Q: What does r2SCAN+rVV10 give for CsKUSe₄ in Cmcm, no. 63?
A: The mean atomic volume is 35.6 Å^3/atom.

Task: estimate the r2SCAN result for Sr₃PtSn₂ in Pnma, no. 62.
Answer: mean atomic volume 33.0 Å^3/atom

Task: estimate the r2SCAN result for TiMnSi₄ in P2, no. 3.
Answer: mean atomic volume 12.9 Å^3/atom

Q: What does r2SCAN give for Fe8RuS8 in Fm-3m?
A: The mean atomic volume is 16.2 Å^3/atom.

Task: estimate the r2SCAN result for Sc3Pd4Ge4 in Immm.
Answer: mean atomic volume 17.1 Å^3/atom

Task: estimate the r2SCAN result for AuInGa₄ in C2/m, no. 12.
Answer: mean atomic volume 19.4 Å^3/atom

Task: estimate the r2SCAN result for SrAg₆In₆ in Immm, no. 71.
Answer: mean atomic volume 21.5 Å^3/atom

Q: What does r2SCAN+rVV10 give for KBa₂InI₆ in R3, no. 146?
A: The mean atomic volume is 50.3 Å^3/atom.

Task: estimate the r2SCAN result for CaCu5Ga7 in Imm2.
Answer: mean atomic volume 14.8 Å^3/atom

Q: What does r2SCAN give for BaSrBi₂O₆ in P2₁, no. 4?
A: The mean atomic volume is 16.1 Å^3/atom.

Task: estimate the r2SCAN result for SbP₂O₆ in Cmcm, no. 63.
Answer: mean atomic volume 13.9 Å^3/atom

Q: What does r2SCAN give for Hf₆CrSi₂ in P-62m, no. 189?
A: The mean atomic volume is 19.1 Å^3/atom.